First-principles data

* Zn4InGaO7 (space group P63/mmc), (10-10) slab: the study of adsorption in HSE06 (starting from r2SCAN's structures) hybrid-DFT (HSE06) adsorption energy for *F 1.38 eV
* Sc2Ti (space group I4/mmm), (001) slab: r2SCAN work function Φ 2.93 eV
* AlGeTe (space group R-3m): r2SCAN+rVV10 density ρ 4.47 g/cc, energy above the convex hull of competing phases -36 meV per atom, cohesive energy (E_coh) 3.77 eV per atom
* BeCdSn2P4 (space group I-4): the study of doping limits (r2SCAN, against HSE06's band edges) n-type doping limit below the conduction band minimum 0.14 eV, p-type Fermi-level pinning energy above the valence-band maximum 0.22 eV